Simulation summary

formula	symmetry	functional	magnetic moment [μ_B/atom]
LiNbCrB6	#194	r2SCAN	0.0
MgZrAs2Se6	#146	r2SCAN+rVV10	0.0